Calculated properties

| Compound | System | Functional | Remark | Core-level Ga 2p binding-energy shift (relative to its element's mean in the defect-free film) [eV] |
|---|---|---|---|---|
| amorphous InGaZnO4 of low density (5.24 g/cm³) | Ga atom (neighbours O at 1.81, 1.82, 1.88 and 1.90 Å; nearest metal Zn at 3.01 Å; 2.41 Å from the defect) at interstitial H (charge +1; as a hydroxyl; nearest metals Ga at 2.4 Å, Zn at 2.7 Å, Zn at 2.9 Å, Zn at 2.9 Å and Ga at 3.1 Å) | r2SCAN ΔSCF | not checked against measurements; a learned potential made the glass; without the cell's charged background, about 0.2 eV higher per unit of positive charge | 0.17 |